Simulation summary

compound  symmetry  system  theory  remark  result
Hf₃Zr₃PtNi  R3  -  GGA-PBEsol  -  formation energy per atom -0.31 eV per atom
MgCd2HgS4  I-42m  +1.6% uniaxial strain along [100], other dimensions held  DFT-LDA  -  calculated band gap 0.92 eV
Zr₃Ti₃C₂N₄  Pmm2  -  SCAN  doubtful: it includes the strain energy of another functional's geometry  formation energy per atom -1.64 eV per atom
PdAu₂  C2/m  -1.2% uniaxial deformation along [010]  MACE-MPA-0 (machine-learned potential)  -  volume 17.1 Å³/atom
TiTaMn₄  F-43m  -  rev-vdW-DF2  -  magnetization M 0.44 Bohr magnetons per atom
ZrNbSe₄  P2/m  -1.5% uniaxial deformation along [001]  r²SCAN+rVV10  -  largest Zr–ligand distance in the first coordination shell 2.673 angstrom; mean lateral strain ε_lat 0.300 %
CuAlTe₂  I-42d  +1.6% uniaxial deformation along [100]  PET-OMat-S (machine-learned potential)  -  strain energy 0.822 meV/atom; σ (uniaxial, tension positive) 0.606 GPa
layered LiCrO₂  -  ↑↓↑↓ spin stacking of (0001) planes  PBEsol+U  doubtful: it includes the strain energy of another functional's geometry  E − E(FM start) -0.04 meV per Cr atom